First-principles data

the silver gold aluminum oxide Ag7AuAl8O16 [#187] (carriers: electrons) was studied in HSE, where its least vertical distance from the electrons' band to the next, near its edge, in HSE06, up to 5 eV equals 0.77 eV.
Al8Ta12C3S [#155] (without spin polarization) was studied in r²SCAN, where its density equals 11.21 g/cm³, its cohesive energy equals 6.75 eV/atom and its states at Fermi level equals 0.415 per eV per atom.
Within r2SCAN+U, neutral V_Fe in Mo6Fe6LaSr11O36 [#1] (iron-rich environment) is found to have a defect formation energy of 1.88 eV.
The (01-12) surface of Ca3Al2O6 [R-3m] was studied in r²SCAN (remark: perhaps lowered by a distortion), where its surface energy equals 1.10 J/m².
the tantalum ruthenium boride Ta3Ru5B2 [#127] was studied in r²SCAN, where its bulk modulus equals 305 GPa.
Within r2SCAN+U, the iron gallium oxide Fe11Ga13O32 [#2] is found to have a density of 5.74 g/cm³ and an energy above competing phases of 16 meV/atom.
The (10-12) surface of ZrN [P63/mmc] was studied in GGA-PBEsol, where its surface energy equals 2.20 J/m².
skutterudite Ir2Sn3Te3 was studied in HSE, where its theoretical least direct gap equals 1.14 eV and its theoretical band gap with spin-orbit coupling equals 1.13 eV.
Within r²SCAN, the (011) surface of zirconium nickel germanide Zr3Ni4Ge4 [#71] (without spin polarization) is found to have a work function of 4.02 eV.
Within r2SCAN+rVV10, the (0001) surface of Bi2SeS2 [R-3m] is found to have a semilocal electron affinity of 5.27 eV and a semilocal ionisation energy of 6.33 eV.
Within r²SCAN, the zirconium copper germanide Zr3Cu4Ge6 [#139] is found to have a bulk modulus of 129 GPa.
Within r²SCAN, the (101) surface of Nb5In intermetallic [#12] is found to have a surface energy of 2.14 J/m².
Pd on Si's site in CaSiP2 [P41212] was studied in the study of a defect (r2SCAN, against HSE06's band edges), where its defect's formation energy in mid-gap, under the growth that favours it equals 2.77 eV.
The (101) surface of nickel vanadium oxide Ni2V4O9 [#9] was studied in r2SCAN+rVV10, where its surface energy equals 1.51 J/m².
Within r²SCAN, Ga3Fe2Y3O12 garnet is found to have a volume of 11.7 Å³ per atom.
Within r²SCAN, CuAu-ordered GaCuTe2 (elements: metals) is found to have an energy of the cheapest swap of two unlike atoms of 0.66 eV.
the cesium manganese chloride Cs3MnCl6 [#139] was studied in r2SCAN+U+rVV10, where its volume equals 34.8 Å³ per atom.
Th2Al3Si [Pmm2] was studied in r²SCAN, where its shear modulus equals 58 GPa and its Young's modulus equals 146 GPa.
Within PBE0, Ca3Al8RhO16 [Cm] (remark: the magnetic order is undecided) is found to have a largest atomic moment of 2.23 μB, a magnetisation of 0.12 T and a lead of parallel spins over the best other order of 0.0 meV per magnetic atom.
Within r2SCAN-L, In2Ga4O9 [C2/m] (element: Ga) is found to have a mean shielding of ⁷¹Ga of 1584 ppm and a spread of ⁷¹Ga's shielding between its sites of 193 ppm.
Within r²SCAN, Zr2SiSb3 [#115] is found to have a volume of 22.2 Å³ per atom.
zinc-blende ZnS [#216] was studied in r2SCAN+rVV10, averaged at 300 K, where its mean hole mass equals 0.74 mₑ. Measurements on ZnS (F-43m) find a hole mass of 0.59 m_e (zincblende, 300 K).
Within HSE, ordered CdTe0.2S0.8 [#82] is found to have a net moment of 0.00 μB per atom.
chalcopyrite AlCuSe2 [#122] was studied in r²SCAN (remark: no self-trapped carrier was found), where its hole self-trapping energy equals 0.00 eV.